Simulation summary

AlCPr3 [Pm-3m] by GGA-PBE -> D(E) averaged from about 0.2 eV below to about 0.2 eV above EF 4.045 states/eV per atom, electron spin polarization in an energy window around EF 83.46 %, maximum local spin moment 1.848 μB
KGeAsCl2 [P-6m2], at 1.5 GPa by r²SCAN -> D(E) averaged from about 0.2 eV below to about 0.2 eV above EF 1.007 states/eV per atom
LiMn2O4Sc [P4/mmm], same cell size and shape as LiScFe2O4 by GGA-PBE -> D(E) averaged from about 0.2 eV below to about 0.2 eV above EF 0.272 states/eV per atom, electron spin polarization in an energy window around EF -43.06 %, maximum local spin moment 2.908 μB
AgIn [P-6m2], biaxially strained by +2% in the (11-20) plane, cell otherwise fixed by GGA-PBEsol -> D(E) averaged from about 0.2 eV below to about 0.2 eV above EF 0.297 states/eV per atom, ⟨vF⟩ 11.22 10⁵ m/s, average in-plane normal stress (+ tensile, − compressive) 2.884 GPa
hcp iridium, biaxial ε∥ = +2%, (0001) plane by r²SCAN -> D(E) averaged from about 0.2 eV below to about 0.2 eV above EF 1.256 states/eV per atom, average in-plane normal stress (+ tensile, − compressive) 11.82 GPa
CsCl-type AgSc by GGA-PBE -> D(E) averaged from about 0.2 eV below to about 0.2 eV above EF 0.842 states/eV per atom, ⟨vF⟩ 4.427 10⁵ m/s
CNTaW [R3m], [0001] axis strained uniaxially by -3% by GGA-PBEsol -> D(E) averaged from about 0.2 eV below to about 0.2 eV above EF 0.343 states/eV per atom, ⟨vF⟩ 6.372 10⁵ m/s, E_strain 10.02 meV/atom, axial stress under uniaxial loading (tensile positive) -9.938 GPa
InCu [P4/mmm] by GGA-PBE -> D(E) averaged from about 0.2 eV below to about 0.2 eV above EF 0.354 states/eV per atom, elastic tensor component C11 74.73 GPa, elastic tensor component C12 77.62 GPa, elastic tensor component C13 68.41 GPa, elastic tensor component C33 85.78 GPa, elastic tensor component C44 -7.75 GPa
Pt (platinum) by DFT-LDA -> D(E) averaged from about 0.2 eV below to about 0.2 eV above EF 1.743 states/eV per atom, ⟨vF⟩ 4.410 10⁵ m/s, shear modulus (VRH average) 68.84 GPa, isotropic Young's modulus in the Voigt–Reuss–Hill (VRH) scheme 192.0 GPa, elastic tensor component C11 373.7 GPa, elastic tensor component C12 268.0 GPa [measured: shear modulus = 64.1 GPa, Young's modulus = 170 GPa (fcc, 293 K), C11 = 346.7 GPa (single crystal, 300 K), C12 = 254 GPa (fcc)]
B1 aluminum arsenide by DFT-LDA -> D(E) averaged from about 0.2 eV below to about 0.2 eV above EF 0.389 states/eV per atom, ⟨vF⟩ 7.575 10⁵ m/s, energy difference ΔE with respect to the zincblende phase 211.8 meV/atom
Ag2Bi [P6/mmm] by GGA-PBEsol -> D(E) averaged from about 0.2 eV below to about 0.2 eV above EF 0.394 states/eV per atom, ⟨vF⟩ 8.821 10⁵ m/s
TaP [P-6m2] by r²SCAN -> D(E) averaged from about 0.2 eV below to about 0.2 eV above EF 0.134 states/eV per atom
Ge4Si3Zr [P3m1] by DFT-LDA (remark: doubtful) -> D(E) averaged from about 0.2 eV below to about 0.2 eV above EF 0.178 states/eV per atom
O4TaTi [P-4m2], same cell size and shape as ScTaO4 by DFT-LDA -> D(E) averaged from about 0.2 eV below to about 0.2 eV above EF 0.776 states/eV per atom, electron spin polarization in an energy window around EF 72.51 %, maximum local spin moment 0.616 μB
FeB-type zirconium monosilicide, biaxially strained by -2.4% in the (001) plane, cell otherwise fixed by GGA-PBEsol -> D(E) averaged from about 0.2 eV below to about 0.2 eV above EF 0.262 states/eV per atom, E_strain 24.45 meV/atom, average in-plane normal stress (+ tensile, − compressive) -9.938 GPa
MgNb3 [Pm-3n], biaxially strained by +2% in the (001) plane, cell otherwise fixed by GGA-PBEsol -> D(E) averaged from about 0.2 eV below to about 0.2 eV above EF 1.478 states/eV per atom, E_strain 10.43 meV/atom, average in-plane normal stress (+ tensile, − compressive) 5.016 GPa
CN4Nb5 [R-3m], under 5 GPa by r²SCAN -> D(E) averaged from about 0.2 eV below to about 0.2 eV above EF 0.395 states/eV per atom
AuBiLi2 [F-43m], under 2.5 GPa by rSCAN -> D(E) averaged from about 0.2 eV below to about 0.2 eV above EF 0.096 states/eV per atom
S5SiW [I4mm] by GGA-PBE -> D(E) averaged from about 0.2 eV below to about 0.2 eV above EF 0.453 states/eV per atom
Si4Ti3Zr [Pm], under 8 GPa by DFT-LDA -> D(E) averaged from about 0.2 eV below to about 0.2 eV above EF 0.283 states/eV per atom
Fe2NiRu [P4/mmm] by TPSS -> D(E) averaged from about 0.2 eV below to about 0.2 eV above EF 1.531 states/eV per atom, electron spin polarization in an energy window around EF -23.71 %, maximum local spin moment 2.795 μB
Ge3Ni4Si [Pm], biaxially strained by -2.4% in the (100) plane, cell otherwise fixed by GGA-PBEsol -> D(E) averaged from about 0.2 eV below to about 0.2 eV above EF 0.273 states/eV per atom, E_strain 17.39 meV/atom, average in-plane normal stress (+ tensile, − compressive) -9.134 GPa
NbMnSi [P-62m], +1.5% biaxial strain in the (0001) plane by GGA-PBEsol -> D(E) averaged from about 0.2 eV below to about 0.2 eV above EF 0.758 states/eV per atom, electron spin polarization in an energy window around EF 52.07 %, maximum local spin moment 0.649 μB, E_strain 5.047 meV/atom, average in-plane normal stress (+ tensile, − compressive) 3.954 GPa
CuFeSe2 (copper iron selenide) [P3m1], biaxial ε∥ = +0.75%, (0001) plane by GGA-PBE -> D(E) averaged from about 0.2 eV below to about 0.2 eV above EF 1.061 states/eV per atom, ⟨vF⟩ 1.864 10⁵ m/s, electron spin polarization in an energy window around EF -37.76 %, maximum local spin moment 3.203 μB, E_strain 0.615 meV/atom, average in-plane normal stress (+ tensile, − compressive) 0.565 GPa
AlFeO6Y2 [Fm-3m], under 10 GPa by LAK -> D(E) averaged from about 0.2 eV below to about 0.2 eV above EF 0.398 states/eV per atom, electron spin polarization in an energy window around EF -100 %, maximum local spin moment 0.881 μB
As3SbSn6 [R-3m] by GGA-PBEsol (remark: doubtful: the k-mesh, or the interpolation on it, may be too coarse) -> D(E) averaged from about 0.2 eV below to about 0.2 eV above EF 0.277 states/eV per atom
Rh [Fm-3m] by rSCAN -> D(E) averaged from about 0.2 eV below to about 0.2 eV above EF 1.261 states/eV per atom, ⟨vF⟩ 6.315 10⁵ m/s
Rb (rubidium) [Im-3m] by GGA-PBEsol -> D(E) averaged from about 0.2 eV below to about 0.2 eV above EF 0.889 states/eV per atom, ⟨vF⟩ 7.293 10⁵ m/s
Mo7W [Im-3m] by GGA-PBE -> D(E) averaged from about 0.2 eV below to about 0.2 eV above EF 0.558 states/eV per atom
C15 V2Zr [Fd-3m], biaxial ε∥ = -2.4%, (001) plane by r2SCAN+rVV10 -> D(E) averaged from about 0.2 eV below to about 0.2 eV above EF 1.890 states/eV per atom, E_strain 0.477 meV/atom, average in-plane normal stress (+ tensile, − compressive) -1.075 GPa
Cd2SeSn2Te3 [Pmm2], [001] axis strained uniaxially by -1.2% by rev-vdW-DF2 -> D(E) averaged from about 0.2 eV below to about 0.2 eV above EF 0.218 states/eV per atom, E_strain 0.764 meV/atom, axial stress under uniaxial loading (tensile positive) -0.660 GPa
AlCoNiPt [Pmmm], [001] axis strained uniaxially by -1% by GGA-PBEsol -> D(E) averaged from about 0.2 eV below to about 0.2 eV above EF 1.024 states/eV per atom, ⟨vF⟩ 2.383 10⁵ m/s, electron spin polarization in an energy window around EF -57.09 %, maximum local spin moment 1.211 μB, E_strain 0.471 meV/atom, axial stress under uniaxial loading (tensile positive) -1.254 GPa